{"formula": "the gas-phase dissociative electron attachment e⁻ + Mg(O2CH)2 → Mg(O2CH) + O2CH⁻", "xc": "r²SCAN-D4//ωB97X-D3(BJ)", "remark": "not checked against measurements", "0 K thermochemical threshold energy [eV]": 2.07}
{"formula": "Rh at the Pd site of monolayer PdSe₂ in the pentagonal phase (free-standing)", "xc": "r²SCAN+rVV10 + SOC", "remark": "such values missed their lab check", "trap level E_t − E_v (0/1−) [eV]": 1.06, "trap depth E_c − E_t (0/1−) [eV]": 0.55, "vacuum-aligned ε(0/-1) [eV]": -4.55}